First-principles data

At the PBEsol level, the band of the Ru-C stretch of C bonded to O and Ru (one mode per cell) at the reacting site after the step Ni(CO)4 → Ni(CO)3* + CO* on clean Ru(0001) surface (cell area 1.0 nm²) (remark: such values missed their lab check in r2SCAN+rVV10; the product may have lower forms) shows a harm. freq. of 493 cm-1.
At the RPBE//r²SCAN+rVV10 level, the reaction Sn(acnac)3* + F* → Sn vacancy + SnF(acnac)3(g) (acnac = 4-iminopent-2-en-2-olate) at a top Sn atom (originally bonded to 5 O and 1 F) on fluorinated (110) surface of rutile SnO2 bearing 9.3 F atoms per nm² (1.29 nm² surface cell) (remark: not checked against measurements; a state may be metastable; crowded by its periodic images; sensitive to the slab's thickness) shows an etch product desorption energy of -0.24 eV.
At the ωB97X-D3(BJ) level, the gas-phase protonolysis TS for AlH2(CH3) + H2 → AlH3 + CH4 (along the singlet reaction coordinate) shows a forming H–C bond length of 1.48 Å and a Mayer bond order between the bond-forming H and C atoms of 0.30.
At the r²SCAN with HSE06 band edges level, C on Mg's site in rutile MgF2 (P42/mnm) (in the growth that favours it most, with chemical potentials relative to the elements of 0 eV for C and -6.51 eV for Mg) (remark: an unsure finite-size correction; not checked against measurements) shows a defect formation energy of the -2 charge state for E_F at the valence band edge of 19.42 eV, a defect formation energy of the -3 charge state for E_F at the valence band edge of 29.05 eV and a defect formation energy of the -4 charge state for E_F at the valence band edge of 39.10 eV.